Calculations on 4H-stannic sulfide (+2% uniaxial strain parallel to [11-20]) with MACE-MPA-0+D3(BJ) (machine-learned potential) yield an average volume per atom of 22.4 Å3/atom.
Calculations on SrIr2O6 [P-31m] (+2.25% uniaxial strain along [0001]) with r2SCAN yield a DOS near EF (about ±0.2 eV) of 0.565 states/eV per atom, a spin polarization near EF of 44.89 %, a maximum spin magnetic moment on a single atom of 0.600 Bohr magnetons, an energy difference ΔE with respect to the unstrained lattice of 1.377 meV/atom and a uniaxial stress (+ tensile, − compressive) of 1.568 GPa.
With r2SCAN, we obtain for SrAg2SnS3Se [P1, No. 1] (-1.5% uniaxial strain parallel to [010]) an energy difference ΔE with respect to the unstrained lattice of 0.727 meV/atom and a uniaxial stress (+ tensile, − compressive) of -0.562 GPa.
Calculations on LaBi3Mo4N12 [C2, No. 5] with HSE06 yield an average volume per atom of 16.6 Å3/atom.
Calculations on CdMoN2 [P6_3mc, No. 186] with vdW-DF3-opt1 yield a DOS near EF (about ±0.2 eV) of 0.157 states/eV per atom.
With vdW-DF, we obtain for In2F3 [C2/m] (+0.75% biaxial strain in the (001) plane) a calculated band gap Eg of 1.43 eV.
With SevenNet-0 (machine-learned potential), we obtain for Cr2Ge4SeTe5 [C2/m, No. 12] an arithmetic mean of the Voigt and Reuss shear moduli of 27.43 GPa, a polycrystalline Young's modulus (Hill) of 68.70 GPa, a Poisson's ratio (Hill) of 0.252, a polycrystalline longitudinal sound velocity of 3.689 km s⁻¹, a vt (polycrystal) of 2.124 km s⁻¹ and a θD^el of 239.2 K.
With TM, we obtain for MnFe3PtCo [Pmm2] (on the lattice of MnFe3PtPd) a total magnetic moment per atom of 2.25 Bohr magnetons per atom.
With PBEsol, we obtain for W2IrPt [Pmmm, No. 47] a DOS near EF (about ±0.2 eV) of 0.553 states/eV per atom, an average electron speed at the Fermi level of 4.932 10⁵ m/s, an arithmetic mean of the Voigt and Reuss shear moduli of 191.6 GPa, a polycrystalline Young's modulus (Hill) of 484.9 GPa, a Poisson's ratio (Hill) of 0.266 and a polycrystalline longitudinal sound velocity of 5.345 km s⁻¹.
With LDA, we obtain for C13H17I2N5O2Pt [P-1] (remark: doubtful: it includes the strain energy of another functional's geometry) a formation energy from the elements of -0.28 eV/atom.
With r2SCAN+D3(BJ), we obtain for SnPt3S4Se4 [P3m1, No. 156] (under 2 GPa) a DOS near EF (about ±0.4 eV) of 0.140 states/eV per atom.
Calculations on Sb4As2TeS3 [Cm] (+0.8% uniaxial strain along [010]) with r2SCAN+D3(BJ) yield a calculated Eg (direct) of 0.368 eV.
With optPBE-vdW, we obtain for Co4Al2Si3Ge [Cm] (at 5 GPa) a DOS near EF (about ±0.2 eV) of 0.307 states/eV per atom.
With MACE-MPA-0 (machine-learned potential), we obtain for TiCoGe [P6_3mc, No. 186] a formation energy from the elements of -0.61 eV/atom.
With HSEsol, we obtain for CuAgGa4As2Te4 [C222, No. 21] (under 4 GPa) a calculated band gap Eg of 0.94 eV.
With r2SCAN, we obtain for KLiNb2S6 [R3, No. 146] a calculated band gap Eg of 1.52 eV.
With LDA, we obtain for Sc4AsSe3 [I4/mmm] a DOS near EF (about ±0.2 eV) of 0.517 states/eV per atom.
With PBEsol+D3, we obtain for InGaMgSe4 [R3m, No. 160] a calculated Eg (direct) of 0.147 eV.
Calculations on BaNiCl6 [R-3m] with HSE06 yield a calculated Eg (direct) of 1.139 eV.
With r2SCAN, we obtain for WPd8 [I4/mmm] (on the lattice of WRu8) a bulk modulus of 301 GPa.
Calculations on MgZn4Se4Te [Imm2, No. 44] ((001) biaxial strain, ε∥ = -3.6%, ε⊥ = 0) with PBEsol yield a calculated band gap Eg of 1.29 eV.
With vdW-DF3-opt1, we obtain for Mg6SnSiNF [F-43m, No. 216] (-0.8% uniaxial strain parallel to [111]) an average volume per atom of 16.3 Å3/atom.
Calculations on a nanosheet of YTeCl with LDA yield an average in-plane Young's modulus of the sheet of 36.27 N/m.
Calculations on FePd4Pt4 [C2/m, No. 12] with PBEsol yield a DOS near EF (about ±0.2 eV) of 1.221 states/eV per atom, a spin polarization near EF of -4.63 % and a maximum spin magnetic moment on a single atom of 3.277 Bohr magnetons.
Calculations on ordered AlP0.2Sb0.8 [R3m, No. 160] ((0001) biaxial strain, ε∥ = +1.5%, ε⊥ = 0) with HSE06 yield a calculated band gap Eg of 0.86 eV.
Calculations on Ba3ZrTi2O9 [Amm2, No. 38] (+0.5% isotropic strain within the (001) plane) with LAK yield a conduction-band effective mass of 0.80 m0.
With LDA, we obtain for Co4Ga [I4/m, No. 87] a bulk modulus of 235 GPa.
With optB88-vdW, we obtain for Ti3VB4 [Cm] (+1.5% uniaxial strain along [100]) a DOS near EF (about ±0.2 eV) of 0.493 states/eV per atom.
With r2SCAN+rVV10, we obtain for LiFeHfTiO6 [R3, No. 146] an average volume per atom of 10.6 Å3/atom.
Calculations on 2H-ScCuO2 [P6_3/mmc, No. 194] (shear strain of +4.5% between the [11-20] and [1-100] directions) with PBEsol yield an energy difference ΔE with respect to the unstrained lattice of 5.812 meV/atom and a σ_shear of 3.288 GPa.
Calculations on CsMg3ZnPAs2 [Pmm2] with PBEsol yield an average volume per atom of 24.6 Å3/atom.
Calculations on SrNbPO2 [P4/mmm, No. 123] with PBEsol yield a formation energy from the elements of -1.99 eV/atom.